Simulation summary

1. α-LiIO₃(10-10), 9.4 Å film: SCAN (remark: doubtful: it includes the strain energy of another functional's geometry) surface formation energy 0.5 J/m^2
2. ScHfRhCo(1 1 0) (#216), 11.2 Å film: GGA-PBEsol surface formation energy 1.7 J/m^2
3. Ti₅Co₆Cu(0 0 1) (#71), 6.0 Å film: PET-OMat-S (machine-learned potential) surface formation energy 2.1 J/m^2
4. CoAu5 (P4/mmm), (101) surface, 11.1 Å film: r²SCAN surface formation energy 1.1 J/m^2
5. L12 TaRh3 (Pm-3m), (111) surface, 13.3 Å film: optPBE-vdW (remark: doubtful: it includes the strain energy of another functional's geometry) surface formation energy 2.5 J/m^2
6. K₂N₂Cl(0 1 0) (#12), 10.5 Å film: PET-MAD-S 1.6 (machine-learned potential) surface formation energy 0.3 J/m^2
7. CaZrIr₂(1 1 0) (#123), 6.8 Å film: GGA-PBEsol surface formation energy 1.7 J/m^2
8. TaTiSi2 (R-3m), (11-20) surface, 5.4 Å film: PET-OMat-S (machine-learned potential) surface formation energy 1.8 J/m^2
9. Sr2AgBi (Fm-3m), (110) surface, 5.6 Å film: r²SCAN surface formation energy 0.5 J/m^2
10. Pd₅CuIn₄(1 1 0) (#123), 6.8 Å film: SOGGA (remark: doubtful: it includes the strain energy of another functional's geometry) surface formation energy 1.2 J/m^2
11. HfCoNiGa(1 1 0) (#216), 6.3 Å film: r²SCAN surface formation energy 2.0 J/m^2
12. Ru3PtNi2 (Pmma), (100) surface, 5.6 Å film: PET-OMat-S (machine-learned potential) surface formation energy 2.4 J/m^2